At the r2SCAN meta-GGA level, hexagonal HfAuGa (space group P-6m2) shows a partial charge on gold from Bader analysis of -1.37 e.